DFT results

Task: estimate the r2SCAN ΔSCF on r2SCAN+rVV10 geometries result for a surface O atom (bonded to Si, and to O of the adsorbate; 1.8 Å below the adsorbate-free surface's top heavy atom) beside adsorbed atomic O on α-quartz SiO2(0001) with a geminal silanol density of 9.7 nm⁻² (at a coverage of 0.70/nm²) (remark: its lab check passed, but had no case like this; at best metastable, as a reacted form is lower; a bond of the surface opens; less sure, as electrons probably drifted into a level that the hole pulls down).
Answer: binding energy Eb of the oxygen 1s level with respect to the vacuum level of the surface without adsorbates (calibrated to one measured line) 539.02 eV, O 1s relative binding energy (substrate line set to zero) 1.01 eV and relaxation contribution to the O 1s chemical shift with respect to the substrate peak -0.35 eV

Task: estimate the r2SCAN ΔSCF on r2SCAN+rVV10 geometries result for a surface O atom (bonded to 2 Al, and to Si of the adsorbate; 0.2 Å above the adsorbate-free surface's top heavy atom) beside intact adsorbed trisilylamine on bare α-Al2O3(0001) (coverage 0.73 per nm²) (remark: its lab check passed, but had no case like this; at best metastable, as a reacted form is lower).
Answer: binding energy Eb of the oxygen 1s level with respect to the vacuum level of the surface without adsorbates (calibrated to one measured line) 537.09 eV, O 1s relative binding energy (substrate line set to zero) 1.75 eV, ΔBE_initial(O 1s) vs. substrate peak 1.64 eV and relaxation contribution to the O 1s chemical shift with respect to the substrate peak 0.11 eV

Task: estimate the PBEsol ΔSCF on r2SCAN+rVV10 geometries result for a surface O atom (bonded to 3 Hf, and to Hf of the adsorbate; 1.3 Å below the adsorbate-free surface's top heavy atom) beside the adsorbed product of the step O-Hf(NMe2)3* → O-HfH(NMe2)2* + MeN=CH2 (earlier: Hf(NMe2)4 binds at O-H and loses NMe2 as HNMe2) on hydroxylated monoclinic HfO2(-111), with 2.3 terminal OH and 2.3 bridging OH per nm² (coverage 0.76 per nm²) (remark: its lab check passed, but had no case like this; the product may have lower forms).
Answer: binding energy Eb of the oxygen 1s level with respect to the vacuum level of the surface without adsorbates (calibrated to one measured line) 535.33 eV and O 1s relative binding energy (substrate line set to zero) -0.02 eV